DFT results

When the Σ3 (112)[1-10] symmetric tilt grain boundary in CsCl-type RhAl is calculated with r²SCAN + Landauer transport (remark: this method missed its lab check on pure metals' clean boundaries), the specific resistance is 1.87 fΩ m², the mean electron reflection probability is 44.4 % and the Landauer conductance per area is 0.2377 ×10¹⁵ S/m².
When the bcc W(001) / 8.3 N atoms per nm² / bcc W(001) junction (listed from the bottom up, close-packed rows parallel) is calculated with r²SCAN + Landauer transport (remark: this method missed its lab check on sharp joins of pure metals; an idealized interface; it has moments that may be an artifact), the specific resistance is 1.23 fΩ m², the mean electron reflection probability is 52.2 % and the Landauer conductance per area is 0.4234 ×10¹⁵ S/m².
When the metal stack of fcc Ir(111), 2 atomic planes of hexagonal close-packed Ru(0001), and fcc Ir(111) (listed from the bottom up, strained by up to 0.4%, close-packed rows parallel, the two leads aligned) is calculated with PBEsol + SOC + Landauer transport (remark: the same calculation in r2SCAN missed its lab check on sharp joins of pure metals; an idealized interface), the specific resistance is 0.348 fΩ m², the mean electron reflection probability is 38.8 % and the Landauer conductance per area is 1.116 ×10¹⁵ S/m².
When the (21-32) twin boundary in WC-type WC is calculated with LAK + Landauer transport (remark: the same calculation in r2SCAN missed its lab check on pure metals' clean boundaries), the specific resistance is 10.1 fΩ m², the mean electron reflection probability is 67.9 % and the Landauer conductance per area is 0.06742 ×10¹⁵ S/m².
When the asymmetric 48.9° grain boundary (1 -4 0)/(-10 -2 7) (Σ51) in fcc Ir is calculated with r²SCAN + Landauer transport (remark: this method missed its lab check; a form of nearly equal energy has another resistance), the specific resistance is 0.702 fΩ m², the mean electron reflection probability (incident from the (1 -4 0) grain) is 58.9 %, the mean electron reflection probability (incident from the (-10 -2 7) grain) is 58.7 % and the Landauer conductance per area is 0.8370 ×10¹⁵ S/m².
We ran PBEsol + Landauer transport on the fcc Ir(111) / 4 atomic planes of fcc Rh(111) / fcc Ir(111) junction (listed from the bottom up, strained by up to 0.8%, close-packed rows parallel, the two leads aligned) (remark: the same calculation in r2SCAN missed its lab check on sharp joins of pure metals; an idealized interface) and found that its specific resistance is 0.0509 fΩ m², its mean electron reflection probability is 8.93 % and its Landauer conductance per area is 1.755 ×10¹⁵ S/m².
When the (21-34) TB in hcp-Os is calculated with PBEsol + Landauer transport (remark: the same calculation in r2SCAN missed its lab check), the specific resistance is 0.885 fΩ m², the mean electron reflection probability is 55.9 % and the Landauer conductance per area is 0.6318 ×10¹⁵ S/m².
When the Si-terminated fluorite CoSi2(111) / C11b WSi2(110) junction (listed from the bottom up, matched at 4:3 surface cells, strained by up to 2.3%, close-packed rows parallel) is calculated with LAK + Landauer transport (remark: the same calculation in r2SCAN missed its lab check on sharp joins of pure metals; an idealized interface; sensitive to the cell, as the crystal has few channels), the specific resistance is 13.4 fΩ m², the mean electron reflection probability (incident from the lower CoSi2) is 93.0 %, the mean electron reflection probability (incident from the upper WSi2) is 57.4 % and the Landauer conductance per area is 0.05603 ×10¹⁵ S/m².
We ran r²SCAN + Landauer transport on the Σ5 (310)[001] symmetric tilt grain boundary in rock-salt HfN (remark: this method missed its lab check on pure metals' clean boundaries; a lower structure may exist; may not be converged) and found that its specific resistance is 1.92 fΩ m², its mean electron reflection probability is 68.0 % and its Landauer conductance per area is 0.3536 ×10¹⁵ S/m².
We ran PBEsol + SOC + Landauer transport on the bcc tantalum (774)/(558) grain boundary (Σ3, asymmetric tilt about [1-10]) (remark: the same calculation in r2SCAN missed its lab check; may depend on the cell's size) and found that its specific resistance is 1.01 fΩ m², its mean electron reflection probability is 63.8 % and its Landauer conductance per area is 0.6350 ×10¹⁵ S/m².
We ran LDA + Landauer transport on the fcc Cu(111)/CsCl-type RuAl(110) interface (listed from the bottom up, matched at 18:8 surface cells, strained by up to 1.3%, close-packed rows parallel) (remark: the same calculation in r2SCAN missed its lab check on sharp joins of pure metals; an idealized interface; its magnetic state is unsure) and found that its specific resistance is 0.997 fΩ m², its mean electron reflection probability (incident from the lower Cu) is 50.6 %, its mean electron reflection probability (incident from the upper RuAl) is 59.5 % and its Landauer conductance per area is 0.5522 ×10¹⁵ S/m².
We ran r²SCAN + Landauer transport on the Al-terminated θ-CuAl2(110) / 1 atomic plane of rock-salt TiN(001) / Al-terminated θ-CuAl2(110) junction (listed from the bottom up, matched at 5:12:5 surface cells, strained by up to 2.8%, each crystal's close-packed rows turned from the last one's by 16° then 16°) (remark: this method missed its lab check on sharp joins of pure metals; an idealized interface) and found that its specific resistance is 1.94 fΩ m², its mean electron reflection probability is 63.3 % and its Landauer conductance per area is 0.3273 ×10¹⁵ S/m².